Computed values

We ran HSE06 on interstitial boron near the Si4O5N2/Si(001) heterointerface (0.5 Å into the amorphous Si4O5N2 from interface 2, bonded to 1 O + 2 Si at charge +1, bonded to 1 N + 1 O + 1 Si at charge -1) (remark: one site in one model; includes a wider rearrangement of the stack; its depth differs with its charge; this method missed its lab check) and found that its transition level above valence band of Si (+1/-1) is 1.11 eV, its transition level below conduction band of Si (+1/-1) is 0.02 eV, its transition level above valence band of amorphous Si4O5N2 (+1/-1) is 3.34 eV and its transition level below conduction band of amorphous Si4O5N2 (+1/-1) is 2.66 eV. When the etch step (*C)3CH + CF3(g) → (*C)3C• + CHF3(g) (CF3• taking H) on diamond(111) with one H on each top C atom (0.88 nm² surface cell) is calculated with HSE06-D3(BJ)//r2SCAN+rVV10 (remark: its k-points omit Γ, so the gap may be too wide), the lowest unoccupied level of the slab (after the step, with any gaseous product gone, relative to vacuum) is -1.51 eV. When Si–O bond cleavage in Si(OH)3-OH via acid hydrolysis with H3O⁺ in water (+1 explicit H2O, [etchant] = 1 M, associative route) is calculated with ωB97M-V/C-PCM//B3LYP-D4 (remark: this method missed its lab check; with so few waters the separated reactants lie too high, so the etchant seems too reactive), the Gibbs energy of the reactant complex relative to the separated reactants (25 °C) is 16.4 kJ/mol, the Gibbs energy of the intermediate relative to the separated reactants (adduct, 25 °C) is 48.1 kJ/mol and the Gibbs energy of the product complex relative to the separated reactants (25 °C) is 16.7 kJ/mol. When Ag_3/(2×1)-O/Mo(110) (θ_O = 0.5 ML, O at 3-fold hollow sites) (prior to any reaction with the substrate) is calculated with PBEsol (remark: the same calculation in r2SCAN+rVV10 missed its lab check), the energy of the heaped or upright form less the flat-lying form is 0.66 eV. We ran rev-vdW-DF2 on a single Cr adatom on θ-TaN(0001) where NH fills every position of the next N (remark: an idealized termination) and found that its distance to the nearest N atom (at the easiest hop's saddle) is 2.09 Å, its height above the clean surface's outermost atom (at the easiest hop's saddle) is 0.41 Å, its Bader charge (at the easiest hop's saddle) is 0.74 e and its magnitude of its Hirshfeld spin moment (at the easiest hop's saddle) is 4.25 μB. When the gas-phase reaction MoH2Cp2 + SiH(NH2)3 → MoH3Cp + Si(NH2)3(cyclo[CHCHCHCHCH]) (second reactant: a molecular model of a hydride on nitride; surface modeled: silicon nitride) is calculated with ωB97M-V//ωB97X-D3(BJ) (remark: not checked against measurements; the saddle lies below the separated products; another of the model's groups binds in the highest saddle, which may lie too low), the activation enthalpy at 298 K (from separated reactants, singlet path) is 209.7 kJ/mol. We ran optB88-vdW//rev-vdW-DF2 on the reaction 2 HfCp2Cl2(g) + 1/2 H2(g) + 2 SiH4(g) → HfSi2(s) + HfCl4(g) + 17/2 C2H2(g) + 3 CH4(g) (remark: this method missed its lab check, putting depositions too far uphill) and found that its electronic reaction energy is 17.02 eV, its reaction free energy with each gas at 1 bar (200 °C) is 10.24 eV, its reaction free energy with each gas at 1 bar (300 °C) is 8.89 eV and its reaction free energy with each gas at 1 bar (400 °C) is 7.53 eV. We ran harmonic transition-state theory on r2SCAN+rVV10//rev-vdW-DF2 on the reaction Ti(CH3)CpCl2* → TiCpCl2* + CH3* on Al-terminated Al3Ti(110) (remark: the same calculation in rev-vdW-DF2 missed its lab check on barriers; may include the slab's own magnetism) and found that its log10 of the forward rate constant in s⁻¹ (200 °C) is 8.2, its log10 of the forward rate constant in s⁻¹ (300 °C) is 9.3, its log10 of the forward rate constant in s⁻¹ (400 °C) is 10.0 and its log10 of the backward rate constant in s⁻¹ (300 °C, per site at unit coverages) is 1.0. We ran LDA on Hf0.5Zr0.5O2 + 6.25 at.% Sc + 3.12 at.% W (cation basis), orthorhombic Pbca, antipolar (0 GPa, Zr15Hf14Sc2WO64 quasirandom supercell, single configuration) (remark: not checked against measurements) and found that its energy relative to the polar Pca21 phase is -14.0 meV per formula unit. We ran r2SCAN on r2SCAN+rVV10 geometries on an O atom (in C7H12NOZr; bonded to H and Zr; accepting 2 H bonds from O) of the adsorbed product of the step O-Zr(C5H5)(NMe2)2* + H2O → O-Zr(C5H5)(NMe2)(OH)* + HNMe2 (earlier: ZrCp(NMe2)3 binds at O-H and loses NMe2 as HNMe2) on La2O3(0001) (hexagonal, hydroxylated, 10.0 OH/nm²) (at a coverage of 0.83/nm²) (remark: one of several forms of this termination; the surface is metastable, as it has a lower form; the product may have lower forms) and found that its Bader charge of O (ground state) is -1.29 e. When gaseous PCl2(NHtBu) (name: (tert-butylamino)dichlorophosphine) is calculated with G0W0@ωB97X-D3(BJ)//ωB97X-D3(BJ), the binding energy of occupied level 7 (counted from the highest, with levels of like energy grouped) is 12.7 eV, the binding energy of occupied level 8 (counted from the highest, with levels of like energy grouped) is 13.1 eV, the binding energy of occupied level 9 (counted from the highest, with levels of like energy grouped) is 13.6 eV, the binding energy of occupied level 10 (counted from the highest, with levels of like energy grouped) is 14.1 eV, the binding energy of occupied level 11 (counted from the highest, with levels of like energy grouped) is 14.2 eV and the binding energy of occupied level 12 (counted from the highest, with levels of like energy grouped) is 14.5 eV. We ran r2SCAN on an In vacancy near the interface of pseudomorphic In0.5Ga0.5As on InP(001) (8.1 Å into the In0.5Ga0.5As from interface 1, at a site bonded to 4 As, Fermi level at the VBM of In0.5Ga0.5As, against tetragonal In) (remark: one site in one model; the defect moves or rebonds away from this site; not checked against measurements) and found that its formation energy (charge +3) is 3.46 eV, its formation energy (charge +2) is 3.47 eV and its formation energy (charge 0) is 3.59 eV. When W incorporated on the Zr sublattice (W_Zr) in m-ZrO2 (charge +1, spin 1/2, about C1 symmetry, nucleus: O with 1 W at 1.95 Å and 2 Zr at 2.13 to 2.24 Å, 1.95 Å from the atom with the most spin) is calculated with DD-PBE0 on HSE06 geometries, the isotropic ¹⁷O hyperfine coupling a is 0.39 MHz, the axial ¹⁷O hyperfine coupling b (A∥ = a + 2b) is -5.16 MHz, the quadrupole coupling eQVzz/h of ¹⁷O is -2.69 MHz and the net spin on the atom (in its Voronoi cell) is 0.032 electrons. We ran rev-vdW-DF2 on the band of the Si-H stretch of SiH bonded to three Si (one mode per cell) at the reacting site after the step Cl* + H* → HCl(g) (at two top atoms that face each other across a trough (Ge-Cl and Ge-H)) on otherwise H-saturated Si(110) surface (cell area 1.3 nm²) (remark: the product may have lower forms) and found that its mean length of the stretching bonds is 1.508 Å. When an ordered monolayer of the alcohol C18H38O (R-OH → RO* + ½ H2, R = octadecyl) on unfunctionalized NiAl(110) (coverage 4.33 molecules nm⁻², 1 per surface cell) is calculated with rev-vdW-DF2 (remark: not checked against measurements), the reaction energy per molecule (from the uncoated surface and the gas, negative if favourable) is -2.44 eV, the reaction energy per area (from the uncoated surface and the gas, negative if favourable) is -10.6 eV/nm² and the work function of the uncoated surface is 4.90 eV. When Bi on Ir's site in Ir (Fm-3m) is calculated with PBEsol on r2SCAN geometries (remark: not checked against measurements), the solution energy (against bulk Bi) is 2.83 eV. When AbA AbA MoSSe bilayer, upper layer S-Mo-Se and lower layer Se-Mo-S (bottom to top) (compressive normal stress of 8 GPa across the layers, letters run bottom to top, capital letters denote anions) is calculated with r2SCAN+rVV10 (remark: not checked against measurements), the energy (enthalpy) relative to AbA BcB stacking is 337.53 meV per unit cell and the interlayer spacing between the facing atomic planes is 3.135 Å. We ran r2SCAN with half a core hole on an O atom (neighbours Ga at 1.86 Å (which has 4 O), Zn at 1.99 Å (5 O), Zn at 2.06 Å (5 O), In at 2.34 Å (6 O)) in low-density amorphous structure of InGaZnO4 at 5.24 grams per cubic centimetre (pristine structure from quench run 5, 1 eV line broadening, absolute energy scale set by the measured peak of ZnO) (remark: such values missed their lab check; a learned potential made the glass) and found that its onset of the O K-edge absorption (where the cross-section reaches 0.25 Mb) is 532.19 eV, its centroid of the O K-edge absorption (over 528 to 548 eV) is 538.93 eV, its peak energy of the O K-edge absorption (1st of 2 peaks) is 534.7 eV and its peak energy of the O K-edge absorption (2nd of 2 peaks) is 539.2 eV. We ran HSE06 ΔSCF on r2SCAN geometries on an O atom (of a hydroxyl; neighbours Zn at 1.98 Å (which has 4 O), Zn at 2.07 Å (4 O); H at 0.974 Å; 0.97 Å from the defect) at interstitial H (charge -1; as a hydroxyl; nearest metals Zn at 2.5 Å, Zn at 2.5 Å, Ga at 2.6 Å, Ga at 2.6 Å and Ga at 2.9 Å) in In-Ga-Zn oxide (amorphous, 1:2:1 metal atomic ratio) (remark: a learned potential made the glass; metals trap two of the electrons, and in HSE06 such forms are almost never as stable as charge +1; includes a lasting rearrangement of the glass; without the cell's charged background, about 0.2 eV higher per unit of positive charge) and found that its core-level O 1s binding-energy shift (relative to its element's mean in the defect-free film) is 0.40 eV. When the reaction Al(CH3CH(CH2)CH3)3Cl* + NiCl* → Al(CH3CH(CH2)CH3)2Cl* + Ni(CH3CH(CH2)CH3)Cl* on Al-terminated Ni2Al3(10-11) is calculated with r2SCAN+rVV10//rev-vdW-DF2 (remark: the same calculation in rev-vdW-DF2 missed its lab check; the saddle is only one stage's, and another may be higher; DFT didn't follow the whole path; the saddle is mainly another motion than the bond's breaking), the activation barrier from the separately adsorbed reactants is 0.72 eV. When the Be–H complex (Be_B–H_i) in hexagonal BN (at the measured lattice, charge 0, Cs symmetry, local vibrational mode: the only one, mainly a stretch of N-H) is calculated with r2SCAN, the share of the mode's kinetic energy (on the defect's H) is 0.94, the share of the mode's kinetic energy (on an N 1.03 Å from the defect's H) is 0.06 and the angle of the motion from the c axis (for the defect's H) is 25 degrees. We ran r2SCAN on Na incorporated on the Sn sublattice (Na_Sn) in tetragonal SnO (charge -1, atom: O with 3 Sn at 2.13 to 2.16 Å and 1 Na at 2.30 Å, 2.3 Å from the defect) and found that its Bader charge of O (ground state) is -1.33 e and its change in the Bader charge of O (from the perfect crystal) is -0.01 e. When Tc incorporated on the Ti sublattice (Tc_Ti) in rutile TiO2 (charge +2, spin 1/2, about C2 symmetry, nucleus: O with 1 Tc at 1.74 Å and 2 Ti at 2.20 Å, 1.74 Å from the atom with the most spin) is calculated with DD-PBE0 on HSE06 geometries, the isotropic ¹⁷O hyperfine coupling a is 2.80 MHz, the axial ¹⁷O hyperfine coupling b (A∥ = a + 2b) is 2.12 MHz, the quadrupole coupling eQVzz/h of ¹⁷O is -0.77 MHz and the net spin on the atom (in its Voronoi cell) is -0.026 electrons. When Zn–O cleavage by HCl(aq) in Zn(OH)(H2O)2–OIn(OH)2(H2O) (In, Ga, Zn or Sn oxide model cluster, e.g. for IGZO or ITO) (3 additional explicit water molecules, 1 M preassociated etchant, incoming ligand binds to the metal first) is calculated with LC-ωPBE-D3(BJ)/SMD//B3LYP-D4 (remark: this method missed its lab check; the metal has fewer neighbors than in many solids, so may react far more easily than its film; the metal may hold too few waters; ωB97M-V's barriers on metals are below measured ones; forms with a further bridge, which can be much lower, were left out), the Gibbs energy barrier at 25 °C (largest rise from the reactants or any minimum reached first) is 46.4 kJ/mol and the log10 of the Eyring rate per bond in s⁻¹ (25 °C, 1 mol/L of preassociated etchant) is 4.7.